Calculated properties

According to BLYP, rhombohedral N7 Nb1 Zr6 [R-3m, #166] (under biaxial strain of -1.5% in the (0001) plane, other dimensions fixed) has a density of states within about 0.4 eV of the Fermi level of 0.330 states/eV per atom.
At the WC level, tetragonal O6 Pb1 Sr1 Ti2 [P4mm, #99] (uniaxially strained by -1.5% along [110]) shows a theoretical band gap of 1.8 eV. As measured, Pb0.5Sr0.5TiO3 (alloy) has an optical gap of 3.55 eV (film).
According to PBE, zincblende indium phosphide [F-43m, #216] (uniaxially strained by -2% along [110]) has a density of 4.622 g/cm³, a mean distance to the nearest neighbour of 2.566 Å, a shortest distance from In to its first shell of neighbours of 2.566 Å, a longest distance from In to its first shell of neighbours of 2.578 Å and a mean transverse strain of 0.527 %. Measurements on unstrained InP (F-43m) find a density of 4.81 g/cm³.
At the r2SCAN level, a freestanding sheet of ordered InTe₀.₅Se₀.₅ (strained +2.25% along both in-plane axes) (remark: doubtful) shows an ionization energy of 5.7 eV.
According to HSE03, monoclinic Hf1 O8 Ta2 Ti1 [Pm, #6] (under 8 GPa) has a largest spin moment on one atom of 0.788 μB.
At the mBJ level, cubic sodium tungstate shows a theoretical band gap of 6.2 eV.
At the PBEsol level, tetragonal Ca1 Co1 Ni1 P2 [I-4m2, #119] shows a density of states within about 0.2 eV of the Fermi level of 0.710 states/eV per atom, a spin polarisation near the Fermi level of -29.07 % and a largest spin moment on one atom of 0.511 μB.
At the r2SCAN level, Li6CSe [P-6m2] (at 6 GPa) shows a volume of 12 Å³ per atom.
According to PBE, cubic Ge3 V1 [Pm-3n, #223] (uniaxially strained by -1.5% along [111]) has a magnetic moment of 0.4 μB per atom.
At the PBE+D3(BJ) level, monoclinic As3 I3 Sc1 V1 [Pm, #6] ((001)-plane biaxial strain: -2.4%) shows a longest distance from V to its first shell of neighbours of 2.846 Å and a strain normal to the (001) plane of 1.972 %.
At the LDA level, a sheet of Zr2HfSnTe8 shows a theoretical band gap of 0.0 eV.
At the PBEsol level, NaCl-type barium sulfide (uniaxially strained by -2% along [001]) shows a static dielectric constant of 14. Experimentally, unstrained BaS (Fm-3m) has a static permittivity of 11.3.
At the PBEsol level, MgHfO3 [P4mm] (remark: without LO-TO splitting) shows a highest zone-center phonon of 646 cm⁻¹.
According to PBEsol, Sr2HfZrO6 [P4/mmm] has an elastic constant C33 of 358.5 GPa, an elastic constant C44 of 78.77 GPa, a Poisson's ratio (Hill average) of 0.255, a longitudinal speed of sound in a polycrystal of 6.860 km/s, a transverse speed of sound in a polycrystal of 3.936 km/s and an elastic Debye temperature of 540.9 K.
According to LDA, orthorhombic Al2 Ga2 N3 P1 [Pmm2, #25] has a lattice constant a of 3.307 Å, a lattice constant b of 3.309 Å, a lattice constant c of 9.192 Å, a density of 4.399 g/cm³ and a mean distance to the nearest neighbour of 1.971 Å.
According to PBE, orthorhombic Ca2 Hf1 O6 Sn1 [Amm2, #38] has a theoretical band gap of 3.0 eV.
According to optB88-vdW, orthorhombic Mo1 Si2 Ti1 [Pmm2, #25] ((001)-plane biaxial strain: +1.5%) has a density of states within about 0.2 eV of the Fermi level of 0.459 states/eV per atom and a mean Fermi velocity of 5.300 10⁵ m/s.
At the PBEsol level, orthorhombic Ge1 O8 Si2 Sn1 [Cmm2, #35] shows a hole mass (harmonic mean over directions) of 1.366 m_e.
At the r2SCAN level, Ta2O5 [Cmmm] shows a hole mass (harmonic mean over directions) of 2.195 m_e.
According to PBE, PbFCl-type LaOI [P4/nmm] (remark: without LO-TO splitting) has a highest zone-center phonon of 459 cm⁻¹.
According to SevenNet-l3i5 (machine-learned potential), trigonal La1 O6 Ti1 Y2 [P3m1, #156] has a formation energy of -3.2 eV per atom.
According to MACE-MPA-0 (machine-learned potential), Ni7AuIn4 [P-6m2] has a formation energy of 0.0 eV per atom.
At the PBE level, rhombohedral Mo3 N2 [R-3m, #166] shows a density of 9.214 g/cm³, a mean distance to the nearest neighbour of 2.156 Å, a lattice constant a of 2.833 Å, a lattice constant c of 24.57 Å and a mean distance from the Mo site to its first shell of neighbours of 2.174 Å.
At the vdW-DF2 level, trigonal Mg1 O2 Sn1 [P3m1, #156] (cell parameters taken from MgZnO₂) shows a theoretical band gap of 0.0 eV.
At the LAK level, a freestanding sheet of In1 S1 Sc1 Te2 (remark: doubtful) shows an electron affinity of 4.6 eV.
At the LDA level, CoP3 [Im-3] (+1.5% biaxial strain in the (111) plane) (remark: doubtful) shows a density of states within about 0.4 eV of the Fermi level of 0.059 states/eV per atom.
According to LDA, orthorhombic Ba1 O6 Sr1 Zr2 [Imm2, #44] (under 20 GPa) (remark: doubtful) has a hole mass (harmonic mean over directions) of 5.865 m_e.
According to SevenNet-0 (machine-learned potential), monoclinic Al3 As2 In3 Sb4 [Cm, #8] (uniaxially strained by +0.75% along [001]) has an energy relative to the unstrained cell of 0.240 meV/atom and a uniaxial stress, positive in tension of 0.335 GPa.
According to PBEsol, cubic Ge1 Rb4 S4 [P-43m, #215] ((001)-plane biaxial strain: -1.5%) has an electron effective mass of 0.43 electron masses.
According to PBEsol, orthorhombic Bi1 Nb1 O6 Sr2 [Pmm2, #25] has a lattice constant a of 3.977 Å, a lattice constant b of 7.819 Å, a lattice constant c of 5.354 Å, a density of 5.717 g/cm³ and a mean distance to the nearest neighbour of 2.084 Å.
At the MACE-MPA-0 (machine-learned potential) level, PbGe2Se3 [P-3m1] (+0.8% biaxial strain in the (0001) plane) shows a volume of 25 Å³ per atom.
According to PBE+D3(BJ), trigonal ordered ScTe₀.₅Se₀.₅ [P3m1, #156] ((0001)-plane biaxial strain: +0.8%) has a lattice constant a of 3.875 Å, a lattice constant c of 22.22 Å, a density of 5.111 g/cm³, a mean distance to the nearest neighbour of 2.774 Å, a shortest distance from Se to its first shell of neighbours of 2.613 Å and a longest distance from Se to its first shell of neighbours of 2.823 Å.